Calculated properties

Calculations on GaSc₂N₃ (C2/m) with GGA-PBEsol yield an average distance from the Ga site to its 6 nearest neighbors of 2.190 Å.
Calculations on GaSc₂Y₂N₅ (Cm) with GGA-PBEsol yield an average distance from the Ga site to its 6 nearest neighbors of 2.311 Å.
With GGA-PBE, we obtain for Ga₃YN₄ (C2/m) an average distance from the Ga site to its 6 nearest neighbors of 2.229 Å.
With GGA-PBE, we obtain for AlGa₃Sc₂N₆ (P2/m) an average distance from the Ga site to its 6 nearest neighbors of 2.170 Å.
With r2SCAN meta-GGA, we obtain for NbGaO₄ (P2₁/c) an average distance from the Ga site to its 6 nearest neighbors of 2.017 Å.
Calculations on GaSb3Se2Te4 (Pm) with PBE+D3(BJ) yield an average distance from the Ga site to its 6 nearest neighbors of 2.852 Å.
Calculations on ordered Sc₀.₈Ga₀.₂N (C2/m) with GGA-PBEsol yield an average distance from the Ga site to its 6 nearest neighbors of 2.194 Å.
Calculations on ordered YGa₀.₅In₀.₅N₂ (Cm) with GGA-PBE yield an average distance from the Ga site to its 6 nearest neighbors of 2.349 Å.